First-principles data

PBEsol on rescaled r2SCAN geometries predicts that O trapped at a vacancy in V (Im-3m) (remark: not checked against measurements; run without spin, though r2SCAN would give the crystal moments) has a log10 of the vacancy-to-host-atom ratio at which half of the oxygen is trapped at 100 °C of -6.7, a log10 of the vacancy-to-host-atom ratio at which half of the oxygen is trapped at 400 °C of -3.8 and a log10 of the vacancy-to-host-atom ratio at which half of the oxygen is trapped at 800 °C of -2.5. r²SCAN predicts that O bound to the Ir vacancy in IrAl intermetallic (Pm-3m) (remark: not checked against measurements; the real crystal is probably full of vacancies, unlike this ideal one) has a log10 of the vacancy-to-host-atom ratio at which half of the oxygen is trapped at 100 °C of -38.4, a log10 of the vacancy-to-host-atom ratio at which half of the oxygen is trapped at 400 °C of -21.5 and a log10 of the vacancy-to-host-atom ratio at which half of the oxygen is trapped at 800 °C of -13.7. RPBE on rescaled r2SCAN geometries gives O bound to a monovacancy in gold (Fm-3m) (remark: not checked against measurements) a log10 of the vacancy-to-host-atom ratio at which half of the oxygen is trapped at 100 °C of -5.6, a log10 of the vacancy-to-host-atom ratio at which half of the oxygen is trapped at 400 °C of -3.5 and a log10 of the vacancy-to-host-atom ratio at which half of the oxygen is trapped at 800 °C of -2.5. RPBE on rescaled r2SCAN geometries gives O trapped at a vacancy of Al in NbAl3 (I4/mmm) (the lowest of the inequivalent Al sites) (remark: not checked against measurements; includes the vacancy's move to another kind of site) a log10 of the vacancy-to-host-atom ratio at which half of the oxygen is trapped at 100 °C of -8.5, a log10 of the vacancy-to-host-atom ratio at which half of the oxygen is trapped at 400 °C of -5.1 and a log10 of the vacancy-to-host-atom ratio at which half of the oxygen is trapped at 800 °C of -3.5. RPBE on rescaled r2SCAN geometries predicts that O trapped at a vacancy of C in Ti2AlC (P63/mmc) (remark: not checked against measurements) has a log10 of the vacancy-to-host-atom ratio at which half of the oxygen is trapped at 100 °C of -36.9, a log10 of the vacancy-to-host-atom ratio at which half of the oxygen is trapped at 400 °C of -20.7 and a log10 of the vacancy-to-host-atom ratio at which half of the oxygen is trapped at 800 °C of -13.1. RPBE on rescaled r2SCAN geometries predicts that O bound to the Al vacancy in ruthenium aluminide (Pm-3m) (remark: not checked against measurements; the lone vacancy reconstructs, with one Ru atom moved from its own site to a site of Al) has a log10 of the vacancy-to-host-atom ratio at which half of the oxygen is trapped at 100 °C of -14.1, a log10 of the vacancy-to-host-atom ratio at which half of the oxygen is trapped at 400 °C of -8.1 and a log10 of the vacancy-to-host-atom ratio at which half of the oxygen is trapped at 800 °C of -5.3. PBEsol on rescaled r2SCAN geometries predicts that O bound to the Si vacancy in palladium silicide (P-62m) (minimum-energy site among the crystallographically distinct Si positions) (remark: not checked against measurements) has a log10 of the vacancy-to-host-atom ratio at which half of the oxygen is trapped at 100 °C of -11.7, a log10 of the vacancy-to-host-atom ratio at which half of the oxygen is trapped at 400 °C of -6.7 and a log10 of the vacancy-to-host-atom ratio at which half of the oxygen is trapped at 800 °C of -4.3.